rev-vdW-DF2 run on OH adsorbed on Mo(110) precovered with 10.7 CO per nm², 1.12 nm² cell finished: closest O(ads)–Mo(surf) contact = 2.11 Å, O–H bond distance in the adsorbate = 0.98 Å
DD-PBE0 on HSE06 geometries run on β-Si₃N₄, C_Si–Ti_Si, charge -3, spin 1/2, about C1 symmetry, nucleus: Si with 4 N at 1.65 to 1.75 Å, 3.08 Å from the atom with the most spin finished: atomic spin population (Voronoi partitioning) = 0.004 electrons